Computed values

We ran DFT-r2SCAN on Cu2Ni7 (space group No. 12) and found that its average distance from the Ni site to its 12 nearest neighbors is 2.470 angstrom.
When WPbS2Se2 (space group No. 12) is calculated with r²SCAN+rVV10, the density is 6.992 g/cm^3, the average nearest-neighbour interatomic distance is 2.517 angstrom, the a is 13.08 angstrom, the cell length b is 3.455 angstrom, the c is 7.080 angstrom and the ∠(a, c) of the conventional cell is 114.5 degrees.
When Rh5ScSb (space group No. 123) is calculated with PBEsol+SOC, the formation energy from the elements is -0.35 eV atom⁻¹.
When tantalum disilicide (space group No. 12) (-3% [001] uniaxial strain) is calculated with DFT-r2SCAN, the maximum distance from Si to its first-shell neighbors is 2.815 angstrom and the avg. transverse strain ε_T is 0.493 %.
We ran DFT (LDA) on Pb3MgS4 (space group No. 12) (+1% (001) biaxial strain) and found that its calculated bandgap is 0.80 eV.
We ran DFT-HSE06 on Sn3In3Au4 (space group No. 13) and found that its formation energy from the elements is -0.10 eV atom⁻¹.
When PtSnNbTe6 (space group No. 146) (+2% biaxial strain in (0001), no Poisson relaxation) is calculated with DFT-HSE06, the electronic DOS in a window of about ±0.2 eV centered on the Fermi energy is 0.365 states/eV per atom.
We ran HLE17 on CoNi2CuSn4 (space group P3m1) (+3.38% shear strain between [0001] and [11-20]) and found that its electronic DOS in a window of about ±0.2 eV centered on the Fermi energy is 0.580 states/eV per atom.
We ran DFT-HSE06 on NbTaSc2N4O2 (space group No. 6) and found that its average distance from the Sc site to its 8 nearest neighbors is 2.417 angstrom.
We ran r²SCAN-L on nickel monoaluminide (space group No. 59) (remark: doubtful: it includes the strain energy of another functional's geometry) and found that its formation energy from the elements is -0.60 eV atom⁻¹. As measured, NiAl (B2, Pm-3m) has a formation enthalpy of -120 kJ/mol.
We ran DFT-PBEsol on V3WCN2 (space group Imm2) (-2.4% biaxial strain in the (010) plane) and found that its electronic DOS in a window of about ±0.2 eV centered on the Fermi energy is 0.551 states/eV per atom, its energy difference ΔE with respect to the unstrained lattice is 30.47 meV atom⁻¹ and its average in-plane stress (tensile positive) is -21.84 GPa.
When Cu2CaAs2 (space group No. 129) is calculated with r²SCAN+rVV10, the electronic DOS in a window of about ±0.2 eV centered on the Fermi energy is 0.278 states/eV per atom.
We ran PET-OMat-S (machine-learned potential) on ZnCu2O4 (space group No. 141) and found that its average volume per atom is 11.6 A^3/atom.
When orthorhombic perovskite SRO (+1.12% [010]/[100] shear strain) is calculated with DFT-r2SCAN, the electronic DOS in a window of about ±0.4 eV centered on the Fermi energy is 0.822 states/eV per atom.
When GaTa2C (space group No. 166) is calculated with PET-MAD-S 1.6 (machine-learned potential), the elastic stiffness constant C44 is 51.37 GPa, the ν_VRH is 0.331, the polycrystalline longitudinal sound velocity is 4.434 km s⁻¹, the v_t (polycrystal) is 2.229 km s⁻¹ and the elastic Debye temperature θ_D is 307.5 K.
When Al2CuNi3 (space group No. 156) (+1.2% (11-20) biaxial strain) is calculated with DFT-r2SCAN, the strain perpendicular to the (11-20) plane is -0.947 %.